Task: estimate the DFT (PBEsol) result for perovskite-phase SrTiO₃ with In occupying 1 of the Ti sites and F occupying 1 of the O sites in 8 formula units (lowest-energy config. found, stress = 0, SG P1, pseudocubic a ≤ b ≤ c) (remark: not checked against measurements; omits the quantum motion that keeps real SrTiO3 non-polar; includes local shifts around the defects).
Answer: average Ti polar off-centering along a 0.052 Å, average Ti polar off-centering along b 0.064 Å and mean Ti polar displacement ⟨u_c⟩ 0.069 Å

Q: What does HSE06 on r2SCAN geometries give for an O atom (bonded to 1 In and 2 Ga; 3.15 Å from the defect) at an O vacancy (charge +2; the missing O was bonded to 1 In, 1 Ga and 1 Zn; nearest metals Zn at 2.1 Å, Ga at 2.4 Å, In at 2.5 Å, In at 3.0 Å and Zn at 3.0 Å) in amorphous mixed oxide of indium, gallium and zinc in the atomic proportions 4:2:3 (remark: such values missed their lab check; a learned potential made the glass; the sign means little, as η is near 1)?
A: The C_Q(¹⁷O) is 3.83 MHz.

Q: What does LAK on r2SCAN geometries give for an O atom (bonded to 2 In and 1 Ga; to 3 In and 1 Ga without the defect; 3.34 Å from the defect) at an O vacancy holding one H (charge -1; as H on metal; the missing O was bonded to 2 In and 1 Ga; nearest metals Ga at 1.9 Å, In at 2.2 Å, In at 2.5 Å, In at 3.5 Å and In at 3.7 Å) in amorphous In-Ga-Zn oxide (In:Ga:Zn = 3:1:1) (remark: such values missed their lab check; a learned potential made the glass; it may ionize in a larger cell; metals trap two of the electrons, and in HSE06 such forms are almost never as stable as charge +1)?
A: The C_Q(¹⁷O) is 4.12 MHz.

Q: What does harmonic transition-state theory on r2SCAN+rVV10//rev-vdW-DF2 give for the reaction H2O* + Cl* → HCl* + OH* on Al/Sc-terminated Al3Sc(111) (remark: the same calculation in rev-vdW-DF2 missed its lab check on barriers)?
A: The log10 of the forward rate coefficient in s⁻¹ per surface site at 200 °C, for unit coverages of the reactants is 2.6, the log10 of the forward rate coefficient in s⁻¹ per surface site at 300 °C, for unit coverages of the reactants is 4.1, the log10 of the forward rate coefficient in s⁻¹ per surface site at 400 °C, for unit coverages of the reactants is 5.1 and the log10(k_rev/s⁻¹) at 300 °C, per site at unit coverages is 8.7.

Task: estimate the HSE06 (relaxed in HSE06) result for (O₂)_i in low-density a-InGaZnO₄ (ρ = 5.24 g cm⁻³) (site beside a cavity, triplet O₂ when q = 0, no metal–O bond at either end) (remark: a learned potential made the glass; not checked against measurements, and a related check on crystals missed; one site in one model).
Answer: effective correlation energy U 0.15 eV

Q: What does ωB97M-V with measured sublimation enthalpies and rev-vdW-DF2's formation energy of the solid give for the reaction Ni(dmap)2(g) + 3 SiH2I2(g) → NiSi2(s) + CH3N(CH3)CH2C(CH3)O(g) + CH3CHCH2(g) + CH3NCH2(g) + SiI2(g) + H2(g) + H2O(g) + 4 HI(g) (dmap: 1-dimethylamino-2-propoxide) (remark: this method missed its lab check)?
A: The enthalpy change of the reaction at 298 K is 3.73 eV.

Q: What does r2SCAN+rVV10 give for a surface O atom (bonded to H and Si, and to Al of the adsorbate; donating an H bond to O; 0.1 Å above the adsorbate-free surface's top heavy atom) beside intact adsorbed AlCl3 on α-quartz SiO2(0001) with 9.7 geminal silanols per nm² (coverage 0.70 per nm²)?
A: The bonded O–H distance is 1.01 Å, the bonded O–Si distance is 1.69 Å, the r(O_surf–Al_ads) is 1.86 Å and the H···O distance as donor D in D–H···O is 1.71 Å.

Task: estimate the ωB97M-V//PBE0-D3(BJ) result for the gas-phase reaction C2H6 → 2 CH3.
Answer: reaction enthalpy at 298 K 379.8 kJ mol⁻¹

Q: What does B3LYP-D4/C-PCM give for the second transition state in the aqueous cleavage of the Si-O bond of Si(OSi(OH)3)2F-OSi(OH)3 (a cluster model of SiO2) by HF with H3O⁺ (3 further explicit waters, etchant at 1 mol/L, its parts already together, associative path; at this point: Si-O breaks and H transfer)?
A: The length of the Si–O bond to the leaving group is 1.861 Å and the imaginary frequency (absolute value) is 396 cm⁻¹.

Q: What does r2SCAN+rVV10 give for a surface Ru atom (bonded to 6 Al and 4 Ru, and to C of the adsorbate; 0.1 Å above the adsorbate-free surface's top heavy atom; one of 2 alike) beside intact adsorbed RuCp2 on bare RuAl(110) (coverage 1.00 per nm²) (remark: at best metastable, as a reacted form is lower)?
A: The minimum bond distance r_min(Ru–Al) is 2.58 Å, the largest bond length d(Ru–Al) is 2.64 Å, the minimum Ru–Ru bond length is 2.91 Å, the length of the longest ruthenium–ruthenium bond is 3.04 Å and the r(Ru_surf–C_ads) is 2.46 Å.

Task: estimate the r2SCAN+rVV10 result for BCl3 adsorbed on bare Ti(0001) (coverage 0.84 per nm², reacted: split into B (on Ti) and 3 × Cl (on Ti), 3 B-Cl bonds opened) (remark: this method missed its lab check; the slab's magnetism is unchecked; the slab's magnetism is probably much exaggerated; other products may be lower).
Answer: reaction energy for chemisorption from the gas, with reaction at the surface (negative = exothermic) -6.38 eV

Q: What does transition-state theory on PBEsol give for a single W adatom on Ru(0001) with Sn in a quarter of its top layer (remark: not checked against measurements; the added element's arrangement is assumed; the prefactor is assumed, and may be tenfold off)?
A: The exchange rate per path with a surface atom at 25 °C is 1.4e-23 s⁻¹, the exchange rate per path with a surface atom at 100 °C is 1.8e-16 s⁻¹, the exchange rate per path with a surface atom at 250 °C is 2.2e-08 s⁻¹ and the exchange rate per path with a surface atom at 400 °C is 0.00066 s⁻¹.